Computed values

At the r²SCAN+rVV10 level, brookite TiO2 with 2 Dy for Ti and 1 O vacancy in 16 formula units (lowest arrangement found, stress-free, space group P1) (remark: not checked against measurements; the brookite cell is partly reconstructed; the brookite cell's phonons weren't tested) shows an average distance from Ti to its bonded neighbors of 1.922 Å, an effective coordination number of Ti of 5.3, an average distance from Dy to its bonded neighbors of 2.240 Å and an effective coordination number of Dy of 6.1.
At the r2SCAN meta-GGA level, an O atom (bonded to 1 In, 1 Ga and 2 Zn at 1.94 to 2.20 Å) in amorphous InGaZnO4 quenched at 3 K/ps (pristine structure from quench run 2) (remark: such values missed their lab check; a learned potential made the glass) shows a NQCC C_Q for ¹⁷O of -1.71 MHz and an EFG asymmetry parameter η of 0.81.
At the r²SCAN + Boltzmann transport level, D022 Al3Hf(112) roughened by a half-monolayer strip of its own atoms between two straight steps (step-step distance approx. 11.1 Å, in-plane cell area 116 Å²) (remark: this method missed its lab check on pure metals) shows a degree of diffuse electron scattering, 1 - p (0 when purely specular) of 0.667, a resistivity size-effect coefficient per surface, Δρ × t, thick-film limit, average over current directions of 17.68 μΩ cm nm, a per-surface coefficient of the 1/thickness term in thick-film resistivity along [11-1], parallel to the step edges of 18.05 μΩ cm nm and a per-surface coefficient of the 1/thickness term in thick-film resistivity along [1-10], across the steps of 17.28 μΩ cm nm.
According to rev-vdW-DF2, an ordered monolayer of the sulfonic acid C18H38O3S (R-SO3H → RSO3* + H*, R = octadecyl, H* on a surface anion) on bare (001) surface of the monoclinic polymorph of HfO2 (areal density 3.79 nm⁻², 1-molecule supercell) (remark: not checked against measurements) has a SAM formation energy per molecule vs the unfunctionalized surface and gas-phase precursor (negative if exothermic) of -4.33 eV and a reaction energy per unit area relative to the uncoated surface and gas-phase molecules (negative = favorable) of -16.4 eV/nm².
According to rev-vdW-DF2//r²SCAN+rVV10, the reaction MoO2Cl2 → MoO2Cl* + Cl* (dissociative adsorption) on bare rutile TiO2(110) (cell cross-section 1.15 nm² parallel to the surface) (remark: not checked against measurements; sensitive to the slab's thickness) has a reactant adsorption energy (negative if bound) of -1.21 eV, a reaction energy ΔE, separated reactants → product of -1.65 eV and an E(product, best site found) − E(separated reactants) of -2.09 eV.
At the r²SCAN molecular dynamics level, one impact of a neutral 15 eV Ar atom on NH2- and NH-terminated a-Si3N4 (rearranged structure) (incident along the normal, aimed at a point 0.1 Å from the middle of the widest gap between the top atoms, on a line that passes 1.87 Å from H 2.1 Å below the top and 0.54 Å from N 3.1 Å below the top, slab at 0 K, at the moment of the greatest force on the projectile) (remark: one trajectory, not a mean; a learned potential made the glass) shows a force acting on the projectile of 14.8 eV/Å, a projectile–N nearest-neighbor distance of 1.88 Å and a depth z of the projectile (z = 0 at the topmost host atom, z > 0 below) of 1.65 Å.
At the r²SCAN on PBEsol geometries level, Ni randomly substituted for Si in Ni2Si (Pnma) (defect-to-lattice-site ratio 3.1:100, corresponding to 9% of the silicon positions) shows an electronic density of states at the Fermi energy, N(EF) of 0.42 states/(eV atom).
According to harmonic transition-state theory on rev-vdW-DF2, the step HI* + O* → OH* + I* on the (110) facet of Mo (remark: this method missed its lab check on barriers) has a log10 of the forward rate constant in s⁻¹ at 200 °C, per site at unit coverages of 11.8, a log10 of the forward rate constant in s⁻¹ at 300 °C, per site at unit coverages of 11.9, a log10 of the forward rate constant in s⁻¹ at 400 °C, per site at unit coverages of 12.1 and a log10 of the site-normalized backward rate constant in s⁻¹ at unit coverages, 300 °C of 1.7.
At the r²SCAN-D4//ωB97X-D3(BJ) level, dissociative ionization of gaseous InHI into InH + I⁺ + 2 e⁻ by electron impact (remark: not checked against measurements) shows a thermochemical threshold at 0 K of 12.23 eV.
According to HSE06 on r²SCAN geometries, an In atom (bonded to 5 O; 3.97 Å from the defect) at an O vacancy holding one H (charge +1; as H on metal; the missing O was bonded to 3 In; nearest metals In at 2.1 Å, In at 2.3 Å, In at 3.1 Å, In at 3.7 Å and In at 3.9 Å) in amorphous In2O3 (remark: such values missed their lab check, which had only other elements; a learned potential made the glass; includes a lasting rearrangement of the glass) has a ¹¹⁵In quadrupole coupling C_Q (eQV_zz/h) of 302 MHz.
According to r2SCAN meta-GGA, phosphorus incorporated on the aluminum sublattice in corundum (Al2O3) (net magnetization 0 μB (q = 0), 1 μB (q = -1)) has a total mass-weighted distortion ΔQ (0/-1) of 3.41 amu^½ Å and a largest atom displacement on changing charge state, 0/-1 of 0.34 Å.
According to scalar-relativistic Hartree-Fock, an isolated pair of neutral H and Sc atoms (lowest electronic state found, spin-unrestricted) (remark: unlike r2SCAN's) has a number of unpaired electrons (nα − nβ) at r = 0.3 Å of 0.00, a number of unpaired electrons (nα − nβ) at r = 0.35 Å of 0.00 and a number of unpaired electrons (nα − nβ) at r = 1.4 Å of 0.00.